Holes in AgCd2AlO4 [I-42m] was studied in r²SCAN + SOC (remark: The undoped crystal's own electrons and holes change the coefficient by 10 μV/K or more up to 10¹⁸ per cm³ at 300 K, up to 10²⁰ at 600 K and up to 10²⁰ at 900 K, and the second set's often at heavier doping and lower temperature too. Those values, of which some even have their sign reversed, hang on the gap, and on giving electrons and holes the same relaxation time. r2SCAN usually makes a gap too narrow. HSE06 gives these bands a gap of 1.34 eV), where its Seebeck coefficient S at T = 600 K and doping concentration 1e+18 cm⁻³ equals -152 uV/K, its Seebeck coefficient S at T = 600 K and doping concentration 1e+19 cm⁻³ equals -77 uV/K, its Seebeck coefficient S at T = 600 K and doping concentration 1e+20 cm⁻³ equals 342 uV/K and its Seebeck coefficient S at T = 600 K and doping concentration 1e+21 cm⁻³ equals 206 uV/K.

P-type conduction in vacancy-ordered double perovskite Cs₂HfI₆ was studied in HSE06 + SOC, where its Seebeck coefficient S at T = 600 K and doping concentration 1e+18 cm⁻³ equals 716 uV/K, its Seebeck coefficient S at T = 600 K and doping concentration 1e+19 cm⁻³ equals 518 uV/K, its Seebeck coefficient S at T = 600 K and doping concentration 1e+20 cm⁻³ equals 323 uV/K and its Seebeck coefficient S at T = 600 K and doping concentration 1e+21 cm⁻³ equals 150 uV/K.

P-type conduction in Cu₂SiSe₃ [Cmc2₁] was studied in HSE06 + SOC, where its Seebeck coefficient S at T = 600 K and doping concentration 1e+18 cm⁻³ equals 663 uV/K, its Seebeck coefficient S at T = 600 K and doping concentration 1e+19 cm⁻³ equals 466 uV/K, its Seebeck coefficient S at T = 600 K and doping concentration 1e+20 cm⁻³ equals 274 uV/K and its Seebeck coefficient S at T = 600 K and doping concentration 1e+21 cm⁻³ equals 112 uV/K.

P-type conduction in Sr₃Ga₃N₅ [P1̄] was studied in HSE06 + SOC, where its Seebeck coefficient S at T = 600 K and doping concentration 1e+18 cm⁻³ equals 685 uV/K, its Seebeck coefficient S at T = 600 K and doping concentration 1e+19 cm⁻³ equals 487 uV/K, its Seebeck coefficient S at T = 600 K and doping concentration 1e+20 cm⁻³ equals 292 uV/K and its Seebeck coefficient S at T = 600 K and doping concentration 1e+21 cm⁻³ equals 118 uV/K.

Within HSE06, electrons in DyBi2O4Cl [P4/mmm] is found to have a Seebeck coefficient S at T = 600 K and doping concentration 1e+18 cm⁻³ of -426 uV/K, a Seebeck coefficient S at T = 600 K and doping concentration 1e+19 cm⁻³ of -234 uV/K and a Seebeck coefficient S at T = 600 K and doping concentration 1e+20 cm⁻³ of -82 uV/K.

Within HSE06 + SOC, p-type conduction in CsAu₃S₂ [P3̄m1] is found to have a Seebeck coefficient S at T = 600 K and doping concentration 1e+18 cm⁻³ of 578 uV/K, a Seebeck coefficient S at T = 600 K and doping concentration 1e+19 cm⁻³ of 381 uV/K, a Seebeck coefficient S at T = 600 K and doping concentration 1e+20 cm⁻³ of 195 uV/K and a Seebeck coefficient S at T = 600 K and doping concentration 1e+21 cm⁻³ of 67 uV/K.

Within HSE06 + SOC, p-type conduction in rhombohedral KNbO₃ [R3m] is found to have a Seebeck coefficient S at T = 600 K and doping concentration 1e+18 cm⁻³ of 815 uV/K, a Seebeck coefficient S at T = 600 K and doping concentration 1e+19 cm⁻³ of 617 uV/K, a Seebeck coefficient S at T = 600 K and doping concentration 1e+20 cm⁻³ of 419 uV/K and a Seebeck coefficient S at T = 600 K and doping concentration 1e+21 cm⁻³ of 221 uV/K.

Within HSE06 + SOC, p-type conduction in monoclinic LiYO₂ [P2₁/c] is found to have a Seebeck coefficient S at T = 600 K and doping concentration 1e+18 cm⁻³ of 807 uV/K, a Seebeck coefficient S at T = 600 K and doping concentration 1e+19 cm⁻³ of 608 uV/K, a Seebeck coefficient S at T = 600 K and doping concentration 1e+20 cm⁻³ of 410 uV/K and a Seebeck coefficient S at T = 600 K and doping concentration 1e+21 cm⁻³ of 213 uV/K.